Computed values

LDA run on Pbcn-phase HfO₂ supercell with substitutional doping of 6.25 Al per 100 cations and 3.12 F per 100 anions, stress-free, one quasi-random Hf30Al2O62F2 cell (remark: not checked against measurements) finished: ΔE relative to the polar Pca2_1 phase = 90.0 meV per formula unit
r2SCAN run on In₂O₃ with an amorphous structure, O atom (bonded to 4 In; 2.78 Å from the defect) at interstitial H (charge -1; as H on metal; nearest metals In at 1.8 Å, In at 2.2 Å, In at 2.8 Å, In at 3.4 Å and In at 3.5 Å) (remark: not checked against measurements; a learned potential made the glass; usually not the lowest form at this charge; without the cell's charged background, about 0.2 eV higher per unit of positive charge; with the core hole its sign may differ) finished: ΔE_B(O 1s, initial state) with respect to the pristine-film O average = -0.15 eV, initial-state O 1s core-level binding energy shift relative to the same atom in the defect-free structure = -0.01 eV
r²SCAN+rVV10 run on Cu_Pt in free-standing monolayer 1T-PtSe₂ finished: ground-state charge for electron chemical potential at midgap = 0.00 e
HSE06-D3//r²SCAN+rVV10 run on SiMe2Cl2 adsorbed on amorphous Al2O3 with 7.2 OH per nm², coverage 0.90 per nm², reacted: split into SiC2H6Cl (on O) and Cl (unbound), 1 Si-Cl bond opened (remark: not checked against measurements; one small patch, and a learned potential made the glass; the surface is metastable, as it has a lower form; other products may be lower) finished: reactive adsorption energy relative to the gas-phase molecule (negative = exothermic) = -1.52 eV